Calculated properties

* CrInBF6 [P1, triclinic], copper at the chromium position, 1 of 4 replaced: DFT-r2SCAN lattice constant a 4.825 Å, lattice constant b 5.361 Å, lattice constant c 5.698 Å, mean distance from the doped site to its 4 nearest neighbours 2.104 Å, change in volume per atom -4.601 %
* Pt2La2Ca [P4/mbm, tetragonal], (100) surface, film thickness 4.0 Å: DFT-r2SCAN density of states within about 0.2 eV of the Fermi level 0.995 states/eV per atom
* InSiTe3 [P-31m], Mo substituting for Te, 1 in 18: DFT-r2SCAN (remark: doubtful: the moment doesn't fit the electron count, so bands are partly filled on this k-mesh) net spin moment of the cell 2.25 μB, largest spin moment on one atom 1.697 μB
* VAu2AgSe4 [P-42m, tetragonal]: SevenNet-l3i5 (machine-learned potential) energy of formation -0.31 eV per atom
* CoPt6Sn [P4/mmm], neutral C interstitial, 32-atom cell: DFT-PBEsol density of states within about 0.4 eV of the Fermi level 0.960 states/eV per atom, spin polarisation near the Fermi level -0.43 %, largest spin moment on one atom 2.167 μB
* Nb2TiZrN4 [P3m1, trigonal], (11-20) surface, film thickness 7.5 Å: DFT-r2SCAN surface energy 2.63 J/m²
* InAg2MgBa [I-4m2, tetragonal], strontium at the barium position, 1 of 5 replaced: MACE-MPA-0 (machine-learned potential) substitution energy -0.04 eV
* orthorhombic perovskite lanthanum gallate, indium at the gallium position, 1 of 8 replaced: DFT-r2SCAN substitution energy 1.32 eV
* GaAl2InAs2P2 [Pmm2, orthorhombic]: WC volume 22.8 Å³ per atom
* PdSi3P2 [P1, triclinic], germanium at the silicon position (site 6 of 6), 1 of 18 replaced: M06-SX computed widest gap near the Fermi level 0.350 eV, computed gap between filled and empty levels 0.350 eV
* MoVAs4 [Cm, monoclinic], (010) surface, film thickness 6.5 Å: r2SCAN+SOC density of states within about 0.2 eV of the Fermi level 0.379 states/eV per atom
* Zn3MgSe2TeS [Cm, monoclinic]: DFT-PBEsol density 4.689 g/cm³, mean distance to the nearest neighbour 2.431 Å, lattice constant a 8.135 Å, lattice constant b 8.132 Å, lattice constant c 5.760 Å, β of the conventional cell 90.72 °
* SnAu2Ba2 [Immm, orthorhombic]: PET-OMat-S (machine-learned potential) energy of formation -0.73 eV per atom
* Sc2TeS [P6_3/mmc, hexagonal]: DFT-HSE06 computed band gap 0.00 eV
* Zn4Pd2Pt3 [P-3m1, trigonal], (11-20) surface, film thickness 8.5 Å: PET-OMat-S (machine-learned potential) surface energy 1.19 J/m²
* Sn3Ge5C2 [Imm2, orthorhombic], (010) surface, film thickness 7.7 Å: DFT-PBEsol density of states within about 0.2 eV of the Fermi level 0.303 states/eV per atom
* Ni5Pt4Ir [P4/mmm, tetragonal]: DFT-r2SCAN net moment 0.65 μB per atom
* Zn3PtLa4 [P4/mmm, tetragonal], neutral platinum-site vacancy, 32 atoms per supercell: DFT-r2SCAN density of states within about 0.4 eV of the Fermi level 0.892 states/eV per atom
* TiHfN [P3m1, trigonal], (11-20) surface, film thickness 12.4 Å: SOGGA density of states within about 0.2 eV of the Fermi level 0.796 states/eV per atom
* AlGaInP3 [Cc, monoclinic]: DFT-r2SCAN computed band gap 1.93 eV
* chalcopyrite copper aluminum diselenide, silver at the aluminum position, 1 of 8 replaced: DFT-PBEsol substitution energy 2.31 eV
* Pt3TiCa2Si4 [P-4m2, tetragonal], neutral calcium-site vacancy, 30 atoms per supercell: DFT-r2SCAN mean outward shift of the defect site's first shell of neighbours -0.018 Å, largest shift of a host atom 0.105 Å
* Ni4PdPt3 [P4mm, tetragonal], (110) surface, film thickness 9.5 Å: DFT-PBEsol density of states within about 0.2 eV of the Fermi level 1.594 states/eV per atom, spin polarisation near the Fermi level -56.41 %, largest spin moment on one atom 0.853 μB
* PtIrW2 [P4/mmm, tetragonal]: DFT-r2SCAN energy of formation -0.24 eV per atom